Computed values

(101) face of alpha-cristobalite SiO<sub>2</sub> carrying 4.9 hydroxyls per square nanometre as single silanols, Hf atom (in Cl3H2HfO3Zr; bonded to 3 O, and to 2 O of the surface) of the adsorbed product of the step Hf-O-H* + ZrCl4 → Hf-O-ZrCl3* + HCl (earlier: HfCl4 binds at O-H and loses Cl as HCl, then H2O replaces the grafted group's Cl with OH, releasing HCl (three times)), coverage 0.61 per nm²
functional: r²SCAN ΔSCF on r²SCAN+rVV10 geometries
remark: its lab check passed, but had no case like this; its calibration, in a metal, may not carry over; the product may have lower forms; less sure for a transition metal in a compound
E<sub>B</sub>(Hf 4f7/2) (adsorbate-free surface E<sub>vac</sub> = 0, calibrated to one experimental line): 23.12 eV

hydroxylated (-111) face of monoclinic-phase HfO<sub>2</sub> bearing 2.3 terminal and 2.3 bridging OH groups per square nanometer, surface Hf atom (bonded to 6 O, and to N of the adsorbate; 1.8 Å below the adsorbate-free surface's top heavy atom; one of 2 alike) beside the adsorbed product of the step O-H* + HfCp(NMe2)3 → O-Hf(NMe2)3* + CpH, coverage 0.76 per nm²
functional: r²SCAN ΔSCF on r²SCAN+rVV10 geometries
remark: its lab check passed, but had no case like this; its calibration, in a metal, may not carry over; the product may have lower forms; less sure for a transition metal in a compound
E<sub>B</sub>(Hf 4f7/2) (adsorbate-free surface E<sub>vac</sub> = 0, calibrated to one experimental line): 21.30 eV